DFT results

r²SCAN predicts that interstitial N at the coincidence interface of Si-terminated CoSi2(111) with bcc Ta(110) (A = 1.22 nm² per solute, coincidence lattice of 5:8 surface meshes, azimuthal rotation 24.7°, Ta strained by 0.5% and -1.5%) (remark: this method missed its lab check; an idealized interface, with no sites tried inside the Ta; the conductor would break within itself first) has a ΔW_sep per solute atom (Rice-Wang), solute on the CoSi₂ fracture surface, negative for embrittlement of 2.05 eV and a change in work of separation per unit area, solute on the CoSi₂ fracture surface of 0.27 J/m². r²SCAN gives a vanadium dopant on an aluminum site in rhombohedral perovskite LaAlO₃ (overall spin moment 2 μB when the defect charge is 0, 3 μB when it is -1) a mass-weighted lattice relaxation ΔQ between the 0 and -1 charge states of 1.95 amu^½ Å and a maximum ionic displacement between the 0 and -1 charge states of 0.08 Å. HSE06-D3(BJ)//r2SCAN+rVV10 predicts that the reaction Sr* + 2 F* + HCOOH(g) → Sr vacancy + SrF(HCOO)(g) + HF(g) at a top Sr atom (originally bonded to 7 F) on SrF2(111) (1.29 nm² cell) (remark: r2SCAN+rVV10 missed its lab check on which materials etch) has an overall ΔE per removed atom of 6.22 eV. r2SCAN on HSE06 geometries predicts that a boron dopant on a silicon site complexed with a fluorine dopant on an oxygen site in sinoite (Si₂N₂O) (charge -1, spin 1/2, about C1 symmetry, nucleus: N with 3 Si at 1.69 to 1.91 Å, 1.91 Å from the atom with the most spin) (remark: this charge is never the stable one) has a ¹⁴N nuclear quadrupole coupling constant of -2.01 MHz and a net unpaired spin inside the atomic Voronoi polyhedron of 0.117 electrons. rev-vdW-DF2 + harmonic transition-state theory gives inward diffusion of P at the Al-terminated Al3Ti(110) surface (1.4 P atoms/nm², from its most stable site on the surface to that up to 2.15 Å deep) (remark: not checked against measurements; the saddle leads to a state with a displaced host atom) a log₁₀(k/s⁻¹) at 200 °C of -7.4, a log₁₀(k/s⁻¹) at 300 °C of -3.9 and a log₁₀(k/s⁻¹) at 400 °C of -1.4. harmonic transition-state theory on optB88-vdW//rev-vdW-DF2 gives dissociation of adsorbed W(CH₃)₆ into adsorbed W(CH₃)₅ and CH₃ on the Si-terminated (112) surface of tetragonal WSi₂ carrying 7.2 H atoms per nm² (A = 1.24 nm²) (remark: the same calculation in rev-vdW-DF2 missed its lab check on clean surfaces' barriers; any barrier to entering the layer is left out; may be too fast, as any rise to the separated fragments isn't counted) a log10 of the reactive sticking coefficient at 300 °C, neglecting site blocking by the layer of -4.6. rev-vdW-DF2 predicts that the Al(acac)(CH₃)/Rh(100) adsorption complex (acac: acetylacetonate) has a minimum adsorbate–surface Al–Rh distance of 2.57 Å, a minimum adsorbate–surface C–Rh distance of 2.13 Å, a minimum adsorbate–surface O–Rh distance of 2.17 Å, a r(Al–C) within the adsorbate of 1.95 Å, a longest C-C bond length in the adsorbate of 1.51 Å and a r(Al–O) within the adsorbate of 1.86 Å. RPBE//rev-vdW-DF2 gives SiH3N(CH3)2 adsorbed on Ni-terminated δ-Ni2Si(100) (axes b < a < c) precovered with 2.9 CH2CHCH2 per nm² (1.05 nm² cell) (remark: the same calculation in rev-vdW-DF2 missed its lab check on clean surfaces; the layer rearranges into a higher form than its reference, and a lower one may exist; it may split as it lands) an adsorption energy (negative values indicate binding) of -0.10 eV.